DFT results

We ran rev-vdW-DF2 on C atom adsorbed on Ru(0001) at an O precoverage of 11.8 nm⁻² (A = 1.02 nm²) and found that its closest C(ads)–Ru(surf) contact is 1.86 angstrom.